We ran LAK on r2SCAN geometries on a Ga atom (bonded to 5 O; to 4 O without the defect; 2.54 Å from the defect) at interstitial H (charge -1; as a hydroxyl; nearest metals Ga at 2.3 Å, Ga at 2.5 Å, Ga at 2.6 Å, Ga at 2.7 Å and Ga at 2.9 Å) in amorphous In-Ga oxide (In:Ga = 1:5) (remark: such values missed their lab check; a learned potential made the glass; metals trap two of the electrons, and in HSE06 such forms are almost never as stable as charge +1; includes a lasting rearrangement of the glass) and found that its nuclear quadrupole coupling constant C_Q of ⁷¹Ga is 15.7 MHz.
We ran r2SCAN+rVV10 on the ligand transfer F* + HBr → Br* + HF, which hands Br to a top Zr atom (originally bonded to 6 F) on β-ZrF4(100) (1.54 nm² cell) and found that its q_Bader(Zr, reacting atom) at the TS is 2.86 e, its q_Bader(F, reacting atom) at the TS is -0.70 e, its q_Bader(H, reacting atom) at the TS is 0.44 e and its q_Bader(Br, reacting atom) at the TS is -0.38 e.
When a nearest-neighbor S_O–Sn_Si pair in α-quartz O₂Si (net spin 0 μB at charge +2 and 1 μB at charge +1, in a metastable form at charge +1) is calculated with HISS (remark: it has rearranged away from the named sites; one charge is never the lowest (negative U); such values missed their lab check), the energy released on relaxing charge state +2 from the equilibrium geometry of charge state +1 to its own is 1.93 eV and the energy released on relaxing charge state +1 from the equilibrium geometry of charge state +2 to its own is 2.21 eV.
We ran DFT-r2SCAN on a CuInP₂S₆-type CuGaP₂S₆ monolayer (in a form with no polar shift, on its own relaxed lattice) (remark: not checked against measurements) and found that its energy difference from the polar phase is 250.54 meV per 10-atom cell.
When the etch step (*Ge)2(*GeH)Ge(SH) + HF(g) → (*Ge)2GeF(SH) + *GeH2 (HF breaking the Ge-Ge dimer bond) on Ge(100)-(2×1), with one SH and one H on each dimer, and every SH on the same side of the row (at a site where one Ge atom starts bonded to S at 2.26, Ge at 2.45, Ge at 2.46, Ge at 2.50 Å, 1.28 nm² cell) is calculated with rev-vdW-DF2//r2SCAN+rVV10 (remark: r2SCAN+rVV10 missed its lab check on barriers), the activation barrier relative to the adsorbed state is 1.41 eV, the transition state energy with respect to the separated reactants is 0.96 eV and the activation barrier in the reverse direction is 1.22 eV.
We ran DFT-PBEsol on Cr/Rh(100), single adatom at a close-packed step (remark: the same calculation in r2SCAN+rVV10 missed its lab check on metal adatoms; functionals disagree on its spin) and found that its adsorption energy at the step foot, relative to the free atom (negative = bound) is -4.693 eV.
We ran DFT-r2SCAN on a nearest-neighbor Ti_Si–Hᵢ pair in 4H-CSi (4H polytype, charge -1, on the Si site with 4 C at 1.88 to 1.89 Å, atom: C with 3 Si at 1.84 to 1.86 Å and 1 Ti at 2.02 Å, 2.0 Å from the defect) and found that its ground-state Bader charge of C is -2.52 e and its change in C Bader charge relative to the perfect crystal is 0.21 e.
When the Pd_Ru defect 0.3 Å below the Ru(101̄1) surface is calculated with RPBE on rescaled rev-vdW-DF2 geometries (remark: the same calculation in rev-vdW-DF2 missed its lab check on pure metals), the substitution energy of Pd for Ru relative to bulk Pd and bulk Ru is -0.32 eV and the segregation energy E_seg with respect to the same type of site at a depth of 4.4 Å (negative if this site is favoured) is -0.86 eV.
When the homogeneous gas reaction in which CoCl₂ oxidatively adds SiH₂Cl₂ to afford CoH(SiHCl₂)Cl₂ is calculated with ωB97X-D3(BJ) (remark: a species has a lower, rearranged form), the d(Si–H) of the broken bond in the product is 4.42 Å, the Mayer bond index for the cleaved Si-H bond in the product is 0.00, the newly formed Co–Si bond distance in the product is 3.47 Å, the MBO of the newly formed Co–Si bond in the product is 0.02, the newly formed Co–H bond distance in the product is 1.45 Å and the MBO of the newly formed Co–H bond in the product is 0.83.
We ran r2SCAN+rVV10 on an isolated Fe adatom on Mo(211) (remark: the slab's magnetism may be an artefact) and found that its nearest-neighbour distance to Mo at the saddle point for the most facile hop is 2.41 Å, its saddle-point height over the outermost atom of the clean surface, lowest-energy hopping path is 1.20 Å, its Bader partial charge at the lowest-barrier hop's transition state is -0.01 e and its adatom local spin magnetic moment, magnitude, by Hirshfeld analysis at the saddle of the minimum-barrier hop is 3.16 μB.
When substitutional carbon on the oxygen site with additional hydrogen in the vicinity of the amorphous Al₂O₃/bixbyite In₂O₃(001) interface (2.5 Å into the bixbyite In2O3 from interface 1) is calculated with DFT-HSE06 (remark: one site in one model; one charge is only metastable; the passivant doesn't stay bonded at the defect; includes a wider rearrangement of the stack; its depth differs with its charge; this method missed its lab check), the ε(+5/+4) relative to the valence band maximum of bixbyite In₂O₃ is 2.93 eV, the ε(+3/+2) relative to the valence band maximum of bixbyite In₂O₃ is 4.12 eV and the ε(+3/-1) relative to the valence band maximum of bixbyite In₂O₃ is 2.88 eV.
We ran rev-vdW-DF2 on an ordered monolayer of the phosphonic acid C8H19O3P (R-PO(OH)2 → RPO3H* + ½ H2, R = octyl) on clean titanium (0001) surface (4.49 molecules per nm², 1 per cell) (remark: not checked against measurements; r2SCAN+rVV10's magnetism here may be an artefact; without spin, though the layer may be magnetic) and found that its SAM formation energy per molecule vs the unfunctionalized surface and gas-phase precursor (negative if exothermic) is -4.45 eV and its monolayer formation energy per unit area from the uncoated surface and the gas (negative if favourable) is -20.0 eV/nm².
When an ordered monolayer of the thiol C2H6S (R-SH → RS* + H*, R = ethyl, H* on a surface anion) on bare AlN(10-10) (3.24 molecules per nm², 1 per cell) is calculated with BEEF-vdW on rev-vdW-DF2 geometries (remark: not checked against measurements), the SAM formation energy per molecule vs the unfunctionalized surface and gas-phase precursor (negative if exothermic) is -2.89 eV.
When an unsupported (110) slab of rutile TiO₂ (space group P42/mnm) containing 6 cation layers (2×1 cell, bare, doped with 2 N for O and 1 O vacancy per 38 Å² cell, dopants in the middle layers) is calculated with one-shot HSE06 on r2SCAN+rVV10 orbitals and geometries (remark: not checked against measurements), the N dopant formation energy with NH₃ as the source and H₂O as the sink is 2.672 eV per N.
We ran r2SCAN+rVV10 on the band of the C-C stretch of CH bonded to two C (mixed with the bend of CH bonded to two C; bend of CH bonded to two C and two Co; the 3rd highest in wavenumber of 4 such; one mode per cell) at the reacting site after the step aniline → NHPh* + H* (aniline dissociates at a bond to H) on pristine Co(0001) (0.8 nm² cell) (remark: such values missed their lab check in r2SCAN+rVV10; the product may have lower forms) and found that its ν̃_harm is 1003 cm⁻¹.
We ran harmonic transition-state theory on RPBE//rev-vdW-DF2 on the reaction Si3H8* → SiH3SiH2* + SiH3* on Ru/Si-terminated CsCl-type RuSi(110) precovered with 3.1 PF3 per nm² (0.97 nm² cell) (remark: an adsorbate has partly split; the saddle has no imaginary mode on a rigid slab; the barrier may be too low, as DFT didn't follow the whole path) and found that its log10 of the reverse reaction rate per site in s⁻¹ at unit coverages and 300 °C is -5.3.
When an adatom of Au on free-standing monolayer TiS3 is calculated with rev-vdW-DF2 (remark: depends on the cell's size; a carrier spreads over the cell; not checked against measurements), the defect formation energy in the neutral charge state, with the Au chemical potential set by fcc Au is 1.81 eV.
When an individual C atom on an uncovered GaAs(110) substrate is calculated with r2SCAN+rVV10 (remark: this method missed its lab check on barriers; the adatom is metastable, as it's lower once it enters or rearranges the surface; it may sink or react before it hops; assumes that the spin changes freely along the path), the E_a for hopping along the fast-diffusion direction is 0.935 eV and the second-lowest directional hopping barrier for surface diffusion is 2.084 eV.
We ran HSE06 on r2SCAN geometries on the P-4m2 phase of Si₃Ge with sulfur substituted for 2.08% of its silicon atoms (7.5×10²⁰ dopants per cm³) (ordered alloy, periodic array of neutral dopants, site beside 2 Si and 2 Ge, at the undoped r2SCAN lattice, site symmetry mm2, no spin-orbit coupling) (remark: not checked against measurements; another form is close in energy, and other methods may prefer it; its carriers are neither clearly free nor bound) and found that its change in VBM energy due to doping, with the host atom cores as reference is -0.102 eV, its Bloch character retained by the valence band edge is 95 %, its sulfur character of the valence band edge is 1.8 %, its ΔE_C on doping (host-core aligned) is -0.073 eV, its spectral weight retained by the conduction band edge is 95 % and its sulfur character of the conduction band edge is 2.6 %.
When an O atom (neighbours In at 2.07 Å (which has 5 O), In at 2.08 Å (5 O), In at 2.17 Å (6 O); 2.62 Å from the defect) at an O vacancy (charge 0; the missing O was bonded to 3 In and 1 Zn; nearest metals In at 2.1 Å, In at 2.1 Å, Zn at 2.6 Å, In at 2.9 Å and Zn at 3.7 Å) in non-crystalline In–Ga–Zn oxide with [In]:[Ga]:[Zn] = 10:1:1 (1 eV broadening, energy scale calibrated to ZnO's measured peak) is calculated with r2SCAN with half a core hole (remark: not checked against measurements; a learned potential made the glass), the oxygen K-edge photoabsorption cross section at peak 1 of 2 is 1.18 Mb and the O K-edge XAS peak cross-section (peak 2 of 2) is 1.00 Mb.
When N on O's site next to Zr on La's site in hexagonal La2O3 (P-3m1) (charge +1, spin 1/2, on the O site with 6 La at a mean 2.73 Å, about C1 symmetry, nucleus: Zr with 5 O at 2.05 to 2.22 Å and 1 N at 2.34 Å, part of the defect, 2.34 Å from the atom with the most spin) is calculated with PBEsol on HSE06 geometries (remark: this charge is never the stable one), the e²qQ/h (⁹¹Zr) is -45.6 MHz and the net spin within the atom's Voronoi cell is -0.013 electrons.
When O₂* → 2 O* on Hf/N-terminated HfN(100) is calculated with rev-vdW-DF2 (remark: not checked against measurements), the reaction energy E_rxn, non-interacting separate adsorbates is -3.00 eV.
We ran HSE06 on r2SCAN geometries on an O atom (bonded to 4 In at 2.05 to 2.53 Å) in non-crystalline In–Ga–Zn oxide with [In]:[Ga]:[Zn] = 4:1:1 (defect-free, quenched sample 7) (remark: such values missed their lab check; a learned potential made the glass) and found that its electric quadrupole coupling constant C_Q of the O-17 nucleus is -3.28 MHz.
When the band of the S-H stretch of weakly hydrogen-bonded SH2 bonded to Zn (the highest in wavenumber of 4 such; one mode per cell) on (110) face of zinc-blende ZnS covered with one H₂S per outermost zinc atom, with one in three molecules dissociated into SH and H (1.2 nm² cell) is calculated with DFT-PBEsol, the mean bond distance of the stretching bonds is 1.385 Å.